When AcLa₃N₂Te₃ (space group Cm) is calculated with the Bethe-Salpeter equation (on r2SCAN's bands), the lowest singlet exciton binding energy from the Bethe–Salpeter equation is 0.227 eV, the splitting between the lowest singlet and the lowest bright exciton is 67 meV, the offset above S1 of the lowest singlet exciton that is not optically dark is 67 meV and the exciton singlet–triplet splitting is 8.8 meV.
We ran r2SCAN on the potassium sodium zinc fluoride K₂Na₂Zn₃F₁₀ (space group I4/mmm) and found that its D_calc is 3.78 g/cm³, its energy above the lowest-energy combination of other phases is 29 meV per atom and its cohesion energy is 3.80 eV atom⁻¹.